DFT results

| crystal | functional | remark | migration barrier of the pair of substitutional Ti and a vacancy on Ru sites [eV] |
|---|---|---|---|
| Ti diffusion in bulk hcp Ru | RPBE | the same calculation in r2SCAN missed its lab check | 2.13 |